First-principles data

## β-Ga2O3 (space group C2/m), Fe on Ga's site next to Mg on Ga's site, charge +1, spin 3/2, on the Ga site with 6 O at a mean 2.00 Å and the Ga site with 6 O at a mean 2.00 Å, about C1 symmetry, nucleus: O with 1 Fe at 1.86 Å and 2 Ga at 1.89 to 1.91 Å, 1.86 Å from the atom with the most spin
DD-PBE0 on HSE06 geometries results
remark: the ground state is unsure
isotropic ¹⁷O hyperfine coupling a: -6.89 MHz
axial ¹⁷O hyperfine coupling b (A∥ = a + 2b): -4.71 MHz
quadrupole coupling eQVzz/h of ¹⁷O: 7.24 MHz
net spin on the atom (in its Voronoi cell): 0.035 electrons

## alpha-aluminum(III) oxide (space group R-3c, rhombohedral), calcium–calcium complex (Ca_Al–Ca_Al), charge -1, spin 1/2, about C1 symmetry, nucleus: O with 2 Al at 1.85 to 1.92 Å and 2 Ca at 2.12 to 2.22 Å, with the most spin
PBEsol on HSE06 geometries results
isotropic ¹⁷O hyperfine coupling a: -44.4 MHz
axial ¹⁷O hyperfine coupling b (A∥ = a + 2b): -65.8 MHz
quadrupole coupling eQVzz/h of ¹⁷O: -6.47 MHz
net spin on the atom (in its Voronoi cell): 0.416 electrons

## baddeleyite-type hafnium(IV) oxide, lutetium–niobium complex (Lu_Hf–Nb_Hf), charge +1, spin 1/2, about C1 symmetry, nucleus: O with 2 Hf at 2.14 to 2.16 Å and 1 Lu at 2.33 Å, with the most spin
HSE06 hybrid DFT results
isotropic ¹⁷O hyperfine coupling a: -44.3 MHz
axial ¹⁷O hyperfine coupling b (A∥ = a + 2b): -120 MHz
quadrupole coupling eQVzz/h of ¹⁷O: -14.4 MHz
field-gradient asymmetry η: 0.27
net spin on the atom (in its Voronoi cell): 0.806 electrons
net s spin on the atom (in its PAW sphere): 0.011 electrons

## monoclinic ZrO2 (space group P21/c), Pt on Zr's site, charge -3, spin 1/2, about C1 symmetry, nucleus: O with 3 Zr at 2.03 to 2.25 Å, 5.02 Å from the atom with the most spin
HSE06 hybrid DFT results
remark: this charge is never the stable one
isotropic ¹⁷O hyperfine coupling a: -2.21 MHz
axial ¹⁷O hyperfine coupling b (A∥ = a + 2b): -0.91 MHz
quadrupole coupling eQVzz/h of ¹⁷O: -0.81 MHz
field-gradient asymmetry η: 0.77
net spin on the atom (in its Voronoi cell): 0.006 electrons
net p spin on the atom (in its PAW sphere): 0.004 electrons

## ordered Hf0.5Zr0.5O2 (space group Pc, monoclinic), scandium–vacancy complex (Sc_Hf–V_O), polar orthorhombic phase, Hf and Zr in alternate (001) planes, charge 0, spin 1/2, on the O site with 2 Hf and 1 Zr at a mean 2.11 Å, about C1 symmetry, nucleus: O with 2 Zr at 2.05 to 2.16 Å and 1 Hf at 2.10 Å, 4.84 Å from the atom with the most spin
r2SCAN on HSE06 geometries results
remark: in a test radical the isotropic part was over 25% off the all-electron value
isotropic ¹⁷O hyperfine coupling a: -10.5 MHz
axial ¹⁷O hyperfine coupling b (A∥ = a + 2b): -3.29 MHz

## low quartz (silicon(IV) oxide), magnesium–lithium complex (Mg_Si–Li_i), charge 0, spin 1/2, about C1 symmetry, nucleus: O with 1 Si at 1.67 Å and 1 Mg at 1.99 Å, with the most spin
r2SCAN on HSE06 geometries results
remark: in a test radical the isotropic part was over 25% off the all-electron value
isotropic ¹⁷O hyperfine coupling a: -84.5 MHz
axial ¹⁷O hyperfine coupling b (A∥ = a + 2b): -115 MHz

## tetragonal zirconium(IV) silicate (space group I41/amd, tetragonal), phosphorus-on-silicon substitution, charge -2, spin 1/2, about C1 symmetry, nucleus: O with 1 Si at 1.67 Å and 2 Zr at 2.12 to 2.14 Å, 2.72 Å from the atom with the most spin
r2SCAN on HSE06 geometries results
remark: this charge is never the stable one; in a test radical the isotropic part was over 25% off the all-electron value
isotropic ¹⁷O hyperfine coupling a: -16.0 MHz
axial ¹⁷O hyperfine coupling b (A∥ = a + 2b): -1.54 MHz

## periclase (magnesium monoxide), osmium-on-magnesium substitution, charge -1, spin 1/2, about D4h symmetry, nucleus: O with 5 Mg at 1.90 to 2.07 Å and 1 Os at 2.43 Å, 2.43 Å from the atom with the most spin, mean of 2 alike
HSE06 hybrid DFT results
isotropic ¹⁷O hyperfine coupling a: -146 MHz
axial ¹⁷O hyperfine coupling b (A∥ = a + 2b): -16.5 MHz
quadrupole coupling eQVzz/h of ¹⁷O: -0.33 MHz
field-gradient asymmetry η: 0.00
net spin on the atom (in its Voronoi cell): 0.119 electrons
net s spin on the atom (in its PAW sphere): 0.016 electrons